Simulation summary

Pt-Cu-Al compound Pt2CuAl2 in P3m1 by optB88-vdW -> calculated E_g 0.00 eV
Nb5VMo2 in C2, -4.5% uniaxial strain along [100], other dimensions held by r2SCAN+rVV10 -> calculated E_g 0.00 eV
InPS3 in Cmc21 by DD-r2SCANH+SOC -> calculated E_g 0.94 eV
Nb-Ni-Cu compound NbNiCu2 in P4mm, on the lattice of MoNiCu2 by HISS -> calculated E_g 0.00 eV